DFT results

Q: What does PET-OMAD-S (machine-learned potential) give for tantalum arsenide (P6<sub>3</sub>/mmc, hexagonal) (remark: doubtful: the cell is unstable against strain in DFT)?
A: The elastic stiffness c11 is 136.2 GPa, the elastic stiffness c12 is 219.3 GPa, the elastic stiffness c13 is 35.82 GPa, the elastic stiffness c33 is 379.6 GPa and the elastic stiffness c44 is 11.58 GPa.

Q: What does HSE06 give for Ti<sub>3</sub>MoCo<sub>2</sub>Si<sub>3</sub> (Amm2, orthorhombic)?
A: The calculated E<sub>gap</sub> is 0.00 eV.